{"formula": "hexagonal beryllium nitride", "xc": "r²SCAN", "2p-projected electron count per N site in the occupied bands": 4.4, "band center ε_2p − E_VBM of occupied N states [eV]": -3.19}
{"formula": "BaSnGe", "sg": "P3m1", "xc": "r²SCAN", "4s-projected electron count per Ge site in the occupied bands": 1.6, "band center ε_4s − E_VBM of occupied Ge states [eV]": -8.70, "4p-projected electron count per Ge site in the occupied bands": 3.2, "band center ε_4p − E_VBM of occupied Ge states [eV]": -2.94}